Y_Ti in rutile TiO₂ in P4₂/mnm (net spin moment: 1 μB for charge 0, 0 μB for charge -1) was studied in HISS (remark: depends on the cell's size; the host also self-traps holes; from an extrapolated curve; such barriers missed their lab check, and real ones can be far lower), where its classical activation energy for hole capture at charge -1, from the CC diagram equals 0.09 eV and its nonradiative hole capture barrier in the Marcus approximation, charge state -1 before capture equals 0.09 eV.
Within r2SCAN, the (In_Si–Cᵢ) defect complex in diamond cubic Si (net spin moment: 1 μB for charge 0, 0 μB for charge -1) (remark: such barriers missed their lab check, and real ones can be far lower) is found to have a classical barrier for electron capture at charge state 0 (configuration-coordinate diagram) of 0.20 eV, an E_b (Marcus), electron capture, q = 0 of 0.19 eV and a nonradiative hole capture barrier in the Marcus approximation, charge state -1 before capture of 0.41 eV.